{"formula": "trigonal PS2", "sg": "P-3m1, #164", "xc": "SCAN+rVV10", "formation energy from the elements [eV/atom]": -0.1}
{"formula": "monoclinic ordered ZnS0.5Se0.25Te0.25", "sg": "Pm, #6", "case": "-2.4% (001) biaxial strain, out-of-plane dimension fixed", "xc": "DFT-LDA", "electron effective mass [mₑ]": 0.14}
{"formula": "CoFe8Pt3", "sg": "P2/m", "xc": "DFT (PBEsol)", "average Co-site bond length (12 nearest neighbors) [Å]": 2.575}
{"formula": "post-perovskite CaPtO3", "xc": "r²SCAN0", "calculated band gap [eV]": 4.0}
{"formula": "rhombohedral K2InBiI6", "sg": "R3, #146", "xc": "TASK", "calculated band gap [eV]": 2.1}
{"formula": "triclinic C10H8N2O2Te", "sg": "P-1, #2", "xc": "r²SCAN+D3(BJ)", "remark": "doubtful: it relaxed to a cell whose proportions differ from the given one's by over 8%", "average volume per atom [Å^3/atom]": 10}
{"formula": "B7N3P3As", "sg": "Imm2", "case": "at 4 GPa", "xc": "r2SCAN meta-GGA", "calculated band gap [eV]": 0.5}
{"formula": "cubic SrMnIn3", "sg": "Pm-3m, #221", "xc": "DFT-LDA", "remark": "doubtful: it includes the strain energy of another functional's geometry", "formation energy from the elements [eV/atom]": -0.1}